Calculated properties

* Ga1 N1, complex formed by a Ca dopant on a Ga site and a Cd dopant on a Ga site, charge -1, spin 1/2, about Cs symmetry, nucleus: Ga with 4 N at 1.94 to 1.96 Å, 3.34 Å from the atom with the most spin: HSE06 hybrid DFT (remark: the isotropic part lacks core polarization) principal ⁶⁹Ga hyperfine value (smallest in size) -6.47 MHz, principal ⁶⁹Ga hyperfine value (middle in size) -7.66 MHz, principal ⁶⁹Ga hyperfine value (largest in size) -8.08 MHz
* β-Ga2O3 in C2/m, Br on O's site, charge +2, spin 1/2, on the O site with 3 Ga at a mean 1.91 Å, about C1 symmetry, nucleus: Ga with 5 O at 1.90 to 2.07 Å and 1 Br at 2.49 Å, 3.83 Å from the atom with the most spin: HSE06 hybrid DFT (remark: this charge is never the stable one; the isotropic part lacks core polarization) principal ⁶⁹Ga hyperfine value (smallest in size) -8.68 MHz, principal ⁶⁹Ga hyperfine value (middle in size) -9.28 MHz, principal ⁶⁹Ga hyperfine value (largest in size) -9.71 MHz